At the DFT (PBEsol) level, sulfur-site phosphorus (site 1 of 2) in PbSnSSe in Cm, No. 8 (1/9 substitution) (remark: doubtful) shows a substitutional energy of 1.1 eV. At the HSE06 hybrid DFT level, a nanosheet of Sn3S4Se2 shows an ionization energy of 6.8 eV. At the MACE-MPA-0 (machine-learned potential) level, Rh2AgSn2 in P4/mbm, No. 127 (remark: without LO-TO splitting) shows a maximum zone-center phonon frequency (no LO-TO splitting) of 211 cm^-1. According to DFT (PBEsol), Ca2RuIrO6 in C2/m, No. 12 has a net magnetic moment μ of 0.0 μ_B/atom. At the DFT (PBEsol) level, CdSn5TeS5 in Cm, No. 8 (remark: doubtful: the gap is so narrow that the bands may be inverted) shows an electron effective mass of 0.20 m₀. According to LAK, MnFePd4Al8 in P2/m (remark: doubtful: it includes the strain energy of another functional's geometry) has an enthalpy of mixing ΔH_mix from the R-3m end members MnPd2Al4 and FePd2Al4 of -14.00 meV atom⁻¹. At the HSE03+SOC level, a TaPt2(110) slab in I4/mmm, No. 139 (thickness t = 9.5 Å) shows a computed bandgap of 0.0 eV. At the r2SCAN meta-GGA level, nickel-site iron in MnNiN2 in I-42d, No. 122 (1/8 substitution) shows a density of states within about 0.4 eV of the Fermi energy of 0.665 states/eV per atom. According to SOGGA, the (110) surface of FeCoNi4 in Pmm2 (8.0 Å film) has a net magnetic moment μ of 1.2 μ_B/atom. According to r2SCAN meta-GGA, a nanosheet of Nb2Mo3Se10 in Cm, No. 8 (thickness 1 layer) (remark: doubtful: it includes the strain energy of another functional's geometry) has a ΔH_f of -0.8 eV per atom. At the HSE06 hybrid DFT level, Na2RaSnSe4 in I-42m, No. 121 shows a volume per atom of 31 Å³/atom. At the r2SCAN meta-GGA level, the (100) surface of BaRuIrGe2 in I-4m2 (4.3 Å film) shows an average nearest-neighbor distance of 2.572 Å, a film thickness t from the outermost nuclear positions of 2.715 Å and a separation of the closest pair of atoms of 2.372 Å. At the r2SCAN meta-GGA level, CaPtAl2 in R3m, No. 160 shows a density of states within about 0.4 eV of the Fermi energy of 0.378 states/eV per atom. At the DFT (PBEsol) level, a Cr4Fe(001) slab in C2/m, No. 12 (thickness t = 9.5 Å) shows a workfunction of 4.1 eV. At the r2SCAN+SOC level, La2PdGa in P4/mmm shows an average band velocity magnitude at E_F of 4.057 10⁵ m/s. According to DFT (PBEsol), gallium-site cadmium (site 1 of 4) in InGa4BP6 in P1, No. 1 (1/8 substitution) has a substitutional energy of 1.2 eV. At the r2SCAN+SOC level, a Pd2Au3CuSn6(10-10) slab in P-3m1, No. 164 (thickness t = 10.9 Å) (remark: doubtful: it includes the strain energy of another functional's geometry) shows a surface formation energy of 0.8 J m-2. According to LDA+U, copper-site silver in BaCu2O2 in I41/amd, No. 141 (1/12 substitution) has a computed largest gap near E_F of 1.741 eV and a computed energy gap between occupied and unoccupied states of 1.741 eV. At the r2SCAN meta-GGA level, a neutral P interstitial in In7GaP4As4 in Pmm2 (32-atom cell) shows a M_tot per cell of 1 μB and a maximum local spin moment of 0.182 μB. According to HSE06 hybrid DFT, a neutral sulfur-on-tellurium antisite in Zn4S2SeTe in Pmm2, No. 25 (32-atom supercell, referenced to the pure elements) (remark: doubtful: it includes the strain energy of another functional's geometry) has a formation energy of -0.9 eV. At the MACE-MPA-0 (machine-learned potential) level, Pb2SSe in Cm, No. 8 shows a G_Hill of 21.31 GPa, a Hill-averaged Young's modulus of 54.53 GPa and a Poisson's ratio ν_H in the Hill approximation of 0.280. At the PBEsol+D3(BJ) level, NaO3 in Imm2, No. 44 shows a density of states within about 0.2 eV of the Fermi energy of 0.344 states/eV per atom and an average band velocity magnitude at E_F of 2.186 10⁵ m/s. According to HSE06 hybrid DFT, Pb substituting for Ag (next to 8 Ag and 4 Ga) in Ag6GaSn in P4/mmm (1 in 24) (remark: doubtful) has a density of states within about 0.4 eV of the Fermi energy of 0.264 states/eV per atom. At the r2SCAN meta-GGA level, a LaNi4Si2(101) slab in I4/mcm, No. 140 (thickness t = 12.8 Å) shows a surface formation energy of 1.6 J m-2. According to r2SCAN meta-GGA, a Ti4NiGaN2(11-20) slab in P-6m2, No. 187 (thickness t = 4.4 Å) has an average nearest-neighbor distance of 2.129 Å, a film thickness t from the outermost nuclear positions of 2.879 Å and a separation of the closest pair of atoms of 1.938 Å. According to r2SCAN+rVV10, As substituting for Se (site 2 of 4) in Mo2CrS2Se4 in P3m1 (1 in 16) (remark: doubtful) has a substitutional energy of 0.7 eV. At the N12 level, Rb2AsOF5 in I4mm, No. 107 (remark: doubtful: it includes the strain energy of another functional's geometry) shows a ΔH_f of -2.4 eV per atom. At the r2SCAN meta-GGA level, Hf4MoPd3 in P4/mmm, No. 123 shows a unit-cell parameter a of 3.302 Å and a lattice parameter c of 13.30 Å. At the optB88-vdW level, Cs2MgZnAg2S4 in C222, No. 21 (remark: doubtful) shows a directionally averaged hole effective mass (harmonic mean) of 0.785 m₀. At the DFT (PBEsol) level, cobalt-site nickel in Fe3CoP4 in Pm, No. 6 (1/4 substitution) shows a unit-cell parameter a of 5.016 Å, a unit cell dimension b of 3.131 Å, a lattice parameter c of 5.605 Å, an average distance from the impurity site to the 10 nearest atoms of 2.438 Å and a relative change in volume per atom of 0.354 %. According to MACE-MPA-0 (machine-learned potential), VZn3Pt5 in Imm2, No. 44 has a ΔH_f of -0.4 eV per atom. At the HSE06 hybrid DFT level, Te substituting for I (next to 5 Na and 1 Tl) in Na3TlI4 in Cmmm (25% Te) shows a computed largest gap near E_F of 2.841 eV and a computed energy gap between occupied and unoccupied states of 0.000 eV.